With r2SCAN with HSE06's shift, we obtain for HfO2–Ta2O5 glass (95.3 mol% HfO2, 4.7 mol% Ta2O5) (remark: a learned potential made the glass) a theoretical band gap energy by the Tauc method of 5.136 eV and an index of refraction (n) for 633 nm light of 2.105.